When the transition state in the aqueous cleavage of the Ge-Si bond of Ge(SiH3)2(OH)-SiH3 (a cluster model of SiGe) by HF with H3O⁺ (3 further explicit waters, etchant at 1 mol/L, its parts already together, direct path with no adduct; at this point: Ge-F forms, Ge-Si breaks and 2 H transfers) is calculated with B3LYP-D4/C-PCM, the r(Ge–Si_leaving) is 3.398 Å, the magnitude of the imaginary wavenumber is 883 cm⁻¹, the r(Ge–F, forming) is 1.843 Å and the ∠(incoming group···central atom–leaving group) is 159 deg.